1. bare Ru(0001), reaction Ru(dmbd)(CO)3 → Ru(dmbd)(CO)2* + CO* (Ru(dmbd)(CO)3 = tricarbonyl(2,3-dimethylbutadiene)ruthenium) at a full inhibitor layer of bis(dimethylamino)dimethylsilane (bound by SiMe2(NMe2)2 → SiC6H17N2* + ½ H2; 1.9 per nm²), 1.57 nm² cell: r2SCAN+rVV10 (remark: the inhibitors move aside, over an unknown barrier) net Bader charge of the reacting C atom at the TS 0.63 e
2. bare W(110), reaction Ru(tmm)(CO)3 → C7H5O3Ru* + H* (by C-H scission; Ru(tmm)(CO)3 = tricarbonyl(trimethylenemethane)ruthenium) at a full inhibitor layer of (dimethylamino)trimethylsilane (bound by SiMe3(NMe2) → SiC5H14N* + ½ H2; 2.0 per nm²), 1.48 nm² cell: r2SCAN+rVV10 net Bader charge of the reacting C atom at the TS -0.53 e, net Bader charge of the reacting H atom at the TS -0.13 e